DFT results

Formula	Symmetry	Case	Functional	Remark	Result
CoPt3Ni4 intermetallic	C2/m	-	r2SCAN+rVV10	-	density of states N(E) averaged over approximately EF ± 0.2 eV 0.781 states/eV per atom; spin polarisation of the electronic states near the Fermi level -61.34 %; max. atomic spin moment ms 2.078 μ_B
Co2Ni3Al3	Amm2	at 7.5 GPa	BEEF-vdW	-	density of states N(E) averaged over approximately EF ± 0.2 eV 0.658 states/eV per atom; spin polarisation of the electronic states near the Fermi level -52.86 %; max. atomic spin moment ms 0.868 μ_B
LaZrAgN (lanthanum zirconium silver nitride)	Cmcm	+2% biaxial strain in the (100) plane, other dimensions held	r²SCAN	-	density of states N(E) averaged over approximately EF ± 0.2 eV 0.529 states/eV per atom; energy relative to the unstrained structure 11.32 meV atom⁻¹; average in-plane normal stress (+ tensile, − compressive) 4.534 GPa
YNi2B2 (yttrium nickel boride)	Fddd	+1% uniaxial strain along [001]	GGA-PBEsol	-	density of states N(E) averaged over approximately EF ± 0.2 eV 0.572 states/eV per atom; energy relative to the unstrained structure 0.453 meV atom⁻¹; tension-positive uniaxial stress 0.967 GPa
ReFeRhGe (rhenium iron rhodium germanide)	F-43m	-	PBEsol+SOC	-	density of states N(E) averaged over approximately EF ± 0.2 eV 1.039 states/eV per atom; max. atomic spin moment ms 1.932 μ_B; largest orbital moment magnitude on any atom 0.088 μ_B
Zr4N3	R3m	+1.6% biaxial strain in the (0001) plane, other dimensions held	LAK	doubtful: the average over energy may be far from the value at the Fermi level itself, and can even change the other way	density of states N(E) averaged over approximately EF ± 0.2 eV 0.658 states/eV per atom
Ru4Rh intermetallic	I4/m	-	vdW-DF-cx	-	density of states N(E) averaged over approximately EF ± 0.2 eV 1.008 states/eV per atom
VCo3Pd2	C2/m	on the lattice of VCo3Ni2	GGA-PBEsol	-	density of states N(E) averaged over approximately EF ± 0.2 eV 1.119 states/eV per atom; spin polarisation of the electronic states near the Fermi level 0.59 %; max. atomic spin moment ms 0.100 μ_B
cubic BaFeO3	Pm-3m	+1.2% uniaxial strain along [111]	r²SCAN	-	density of states N(E) averaged over approximately EF ± 0.2 eV 0.131 states/eV per atom; spin polarisation of the electronic states near the Fermi level 73.39 %; max. atomic spin moment ms 3.464 μ_B; energy relative to the unstrained structure 1.413 meV atom⁻¹; tension-positive uniaxial stress 3.355 GPa
Au5GaP (gold gallium phosphide)	P4/mmm	-	SCAN+rVV10	-	density of states N(E) averaged over approximately EF ± 0.2 eV 0.327 states/eV per atom
AuAg4 intermetallic	Immm	-	r²SCAN	-	density of states N(E) averaged over approximately EF ± 0.2 eV 0.244 states/eV per atom
L12 AgCu3	Pm-3m	-	HSE12s	doubtful: the k-mesh, or the interpolation on it, may be too coarse	density of states N(E) averaged over approximately EF ± 0.2 eV 0.284 states/eV per atom; average Fermi velocity 11.26 10⁵ m/s
NbSn2SSe5	P3m1	at 3 GPa	r2SCAN+rVV10	-	density of states N(E) averaged over approximately EF ± 0.2 eV 0.251 states/eV per atom
Ir2GaB2 (iridium gallium boride)	I4/mmm	-	HSE	-	density of states N(E) averaged over approximately EF ± 0.2 eV 0.296 states/eV per atom
TiHfN2 (titanium hafnium nitride)	R-3m	at 8 GPa	TM	-	density of states N(E) averaged over approximately EF ± 0.2 eV 0.380 states/eV per atom; average Fermi velocity 6.727 10⁵ m/s
La2Pd4Al3Si (lanthanum palladium aluminum silicide)	P-4m2	+1.6% biaxial strain in the (100) plane	HSE	doubtful	density of states N(E) averaged over approximately EF ± 0.2 eV 0.486 states/eV per atom